Compound	Symmetry	System	Functional	Remark	Result
the aqueous cleavage of the Ga-O bond of GaF2(H2O)-OGa(OH)2(H2O) (a cluster model of Ga2O3) by HF with H3O⁺	-	3 further explicit waters, etchant at 1 mol/L, its parts already together, a path on which the metal first binds the new group	PBE0-D3(BJ)/SMD//B3LYP-D4	this method missed its lab check; the change with temperature is unreliable; the metal has fewer neighbors than in many solids, so may react far more easily than its film; the metal may hold too few waters; ωB97M-V's barriers on metals are below measured ones; forms with a further bridge, which can be much lower, were left out	log10 of the Eyring rate constant per bond (s⁻¹) at 80 °C and 1 M preassociated etchant 6.5
Al3Ni2	P-3m1	free-standing [0001] nanowire (d = 0.84 nm), 20-atom Al12Ni8 repeat unit	r²SCAN	-	N_broken/N_bulk for bonds no longer than 2.91 Å in the ideal cut 29 %; fraction of undercoordinated atoms in the ideal bulk-cut structure 75 %
Hf_Si point defect near the HfO2/Si(001) interface	-	1.3 Å into the Si from interface 2, the lower (001) face of Si against HfO2, at a site bonded to 4 Si	r²SCAN	one site in one model; includes a wider rearrangement of the stack; not converged with the cell's size; its depth differs with its charge	effective electron correlation energy, U_eff, of the defect in charge state +1 -0.82 eV
monoclinic HfO2	P2_1/c	hafnium–oxygen divacancy (V_Hf–V_O), at the O site with 3 Hf neighbors (average distance 2.08 Å), spin moment 1 μB in the -1 charge state and 0 μB in the -2 charge state	HSE06	one charge is never the lowest (negative U)	trap level E_t − E_v (-/2-) 1.49 eV; trap depth E_c − E_t (-/2-) 4.23 eV
α-Al2O3	-	germanium-germanium pair (Ge_Al–Ge_Al), charge -1, spin 1/2, about C1 symmetry, nucleus: O with 3 Al at 1.85 to 1.98 Å and 1 Ge at 2.14 Å, 2.14 Å from the atom with the most spin	r2SCAN on HSE06 geometries	this charge is never the stable one; in a test radical the isotropic part was over 25% off the all-electron value	a_iso(¹⁷O) -43.0 MHz; ¹⁷O anisotropic hfi parameter (A∥ − a)/2 -8.08 MHz
4H-CSi	-	germanium-hydrogen pair (Ge_Si–H_i), k configuration on the Si sublattice, M(q = 0) = 1 μ_B, M(q = -1) = 0 μ_B	DD-r2SCAN	one charge is never the lowest (negative U); the pair isn't bound at some charges	trap level E_t − E_v (0/-) 1.34 eV; trap depth E_c − E_t (0/-) 2.16 eV
AlAs	-	germanium-for-arsenic substitution (Ge_As), q = +1, spin state 2S = 2	r²SCAN	rough, as its electronic state depends on the k-points	distance between Ge and its nearest Al neighbour 2.44 Å; distance from Ge to each of its 2nd to 4th closest Al neighbours 2.52 Å
gas-phase reaction of Al(CH3CH(CH3)O)(CH3)(NH2) with NH3 to form Al(CH3CH(CH3)O)(NH2)2 and CH4	-	-	transition-state theory with Eckart tunneling on CCSD(T)//ωB97X-D3(BJ)	the same calculation in ωB97M-V missed its lab check on rates	common logarithm of the high-pressure limiting rate coefficient in cm³ molecule⁻¹ s⁻¹ at 100 °C -19.5; common logarithm of the high-pressure limiting rate coefficient in cm³ molecule⁻¹ s⁻¹ at 200 °C -18.3; common logarithm of the high-pressure limiting rate coefficient in cm³ molecule⁻¹ s⁻¹ at 300 °C -17.4; common logarithm of the high-pressure limiting rate coefficient in cm³ molecule⁻¹ s⁻¹ at 400 °C -16.7
a single Cr adatom at a B step (with a triangular microfacet) of Hf(0001)	-	-	transition-state theory on PBEsol	the same calculation in r2SCAN+rVV10 missed its lab check on barriers	hop frequency per pathway along the bottom of the step at 25 °C 1.7e+10 s⁻¹; hop frequency per pathway along the bottom of the step at 100 °C 4.7e+10 s⁻¹
otherwise H-covered Si(110)	-	band of the Si-H stretch of SiH bonded to three Si (4 modes per cell) at the reacting site after the step GeCl4(g) → GeCl3* + Cl* (at two bonded surface atoms (bare Si and bare Si)), 1.3 nm² cell	rev-vdW-DF2	not checked against measurements; the product may have lower forms	surface-normal component of the infrared intensity per cell 11 km/mol
β-Si3N4(0001) with 6.0 F and 6.0 NH per nm²	-	band of the antisymmetric Si-N stretch of NH bonded to two Si (mixed with the bend of NH bonded to two Si; Si-F stretch of F bonded to Si; 9 modes per cell), lateral cell size 1.5 nm²	r2SCAN+rVV10	-	mean internuclear distance r of the bonds taking part in the stretch 1.695 Å; longitudinal interatomic force constant (Cartesian IFC) of the bond 22.3 eV/Å²; proportion of the band due to the named motion 74 %
oxygen vacancy close to the interface between amorphous SiO2 and (010) β-Ga2O3	-	5.3 Å from interface 1 on the β-Ga2O3 side, 3-fold Ga-coordinated site	TASK	one site in one model; the same calculation in HSE06 missed its lab check	E(+2/0) − E_V(β-Ga2O3) 2.14 eV
wurtzite AlN	P63mc	Hf on Al's site next to Zr on Al's site, charge +1, spin 1/2, about C1 symmetry, nucleus: N with 2 Al at 1.85 to 1.87 Å, 1 Hf at 2.04 Å and 1 Zr at 2.08 Å, 2.08 Å from the atom with the most spin	DD-PBE0 on HSE06 geometries	-	¹⁴N isotropic hyperfine coupling constant -0.42 MHz; ¹⁴N anisotropic hyperfine constant b (A∥ = a + 2b) 2.53 MHz; ¹⁴N nuclear quadrupole coupling constant 0.90 MHz; atomic spin population (Voronoi partitioning) 0.068 electrons
gaseous tmeda	-	name: tetramethylethylenediamine	binary-encounter-Bethe (BEB) theory on G0W0 levels//ωB97X-D3(BJ)	this method missed its lab check	maximum total electron-impact ionization cross section 23.1 Å²
zinc-blende InP	F-43m	Cr on In's site, net spin 3 μB at charge 0 and 4 μB at charge -1	DD-r2SCAN	-	total mass-weighted distortion ΔQ (0/-1) 2.84 amu^½ Å; maximum displacement of any atom between the q = 0 and q = -1 geometries 0.13 Å
OH-terminated amorphous Ta2O5 (4.7 OH nm⁻²)	-	Ta atom (in C8H19N2Ta; bonded to 2 N, and to 2 O of the surface) of the adsorbed product of the step O-H* + O-Ta(NtBu)(NEt2)2* → (O)2Ta(NtBu)(NEt2)* + HNEt2 (earlier: Ta(NtBu)(NEt2)3 binds at O-H and loses NEt2 as HNEt2), θ = 0.79 nm⁻²	PBEsol ΔSCF on r2SCAN+rVV10 geometries	not checked against measurements; one small patch, and a learned potential made the glass; the surface is metastable, as it has a lower form; the product may have lower forms; less sure for a transition metal in a compound	core-level Ta 4f7/2 binding-energy shift (relative to Ta bonded to 4 N in gaseous Ta(NtBu)(NEt2)3) 0.11 eV
wurtzite ZnO	P63mc	Ag on Zn's site, charge -1	HSE06	-	on-site force constant of Ag along the softest direction 4.2 eV/Å²; on-site force constant of Ag along the intermediate principal axis 4.2 eV/Å²; on-site spring constant k_max of silver in the direction of greatest stiffness 4.5 eV/Å²
RuSi	Pm-3m	gold-for-silicon substitution (Au_Si), element-rich limits at μ_i = μ_i(pure element) or where a vacancy formation energy reaches zero, other compounds neglected	RPBE on r2SCAN geometries	not checked against measurements; may not be converged with the cell's size	solution energy of Au under Ru-rich conditions, relative to bulk Au 2.16 eV; solution energy of Au under Si-rich conditions, relative to bulk Au 2.63 eV
CdMg3Te4	P-43m	interstitial silicon (Si_i), ordered phase of the alloy	r2SCAN+rVV10	the spin is unsure; a lower state may be missing	on-site magnetic moment of Si in the -1 charge state, integrated over the PAW sphere 0.18 μB
C2SiTi3	P6_3/mmc	niobium-for-titanium substitution (Nb_Ti), most favorable crystallographically distinct site	r²SCAN	-	partial charge on niobium from Bader analysis 1.82 e; magnetic moment on the Nb atom 0 μB; trace of the relaxation volume tensor 2.2 Å3; minimum Nb-C distance 2.21 Å
Nb 4-mer on clean Ge(100) reconstructed p(2×2) with buckled dimers	-	lowest-energy structure found, unreacted with the surface	PBEsol	the same calculation in r2SCAN+rVV10 missed its lab check; an atom lies within the surface; the program warned about an electronic state; the flat form isn't level	average binding energy per atom of the supported cluster, free-atom reference (positive = bound) 6.90 eV
(2×2)-O/Ru(0001) (0.25 ML, hcp hollow)	-	O atom (bonded to P, and to Ru of the surface) of intact adsorbed BuPO3H2, θ = 0.57 nm⁻²	r2SCAN ΔSCF on r2SCAN+rVV10 geometries	not checked against measurements	core-level O 1s binding-energy shift (relative to O bonded to P in gaseous BuPO3H2, after adding the adsorbate-free surface's work function) -0.41 eV; initial-state part of the O 1s shift (relative to O bonded to P in gaseous BuPO3H2, after adding the adsorbate-free surface's work function) 2.16 eV; final-state (screening) part of the O 1s shift (relative to O bonded to P in gaseous BuPO3H2, after adding the adsorbate-free surface's work function) -2.57 eV
AsGa	F-43m	Mn_Ga at the As core of the perfect 60° dislocation, Burgers vector 1/2⟨110⟩, line along ⟨110⟩, glide plane (111), core structure: glide set, with a 5/7 ring and a single period, one defect per 16.0 Å of line	r²SCAN	this method missed its lab check in Si	segregation energy to the dislocation for charge state 0, sign chosen so that positive means attraction 0.76 eV
Si–N bond cleavage by H3PO4 together with H3O⁺ in the silicon nitride cluster model Si(NH2)(OH)2-NHSiH3 in aqueous solution	-	extra explicit H2O: 3, etchant: 1 mol/L, preassociated, mechanism: associative	LC-ωPBE-D3(BJ)/SMD//B3LYP-D4	this method missed its lab check; probably overstates the barrier, as another protonated group would leave first; ωB97M-V's Si-N barriers are far below those from measured etch rates	Δ‡G at 25 °C (greatest increase from the reactants or any preceding local minimum) 20.9 kJ/mol; log10 of the Eyring rate constant per bond (s⁻¹) at 25 °C and 1 M preassociated etchant 9.1